| compound | symmetry | case | method | a-axis lattice constant [Å] | lattice constant c [Å] | ⟨dNN⟩ (dopant site, 6-fold coordination) [Å] | atomic volume change ΔΩ/Ω0 [%] |
|---|---|---|---|---|---|---|---|
| KCeS2 | R-3m | Ba substituting for Ce, 1 in 7 | PBEsol | 4.199 | 21.69 | 3.060 | 2.469 |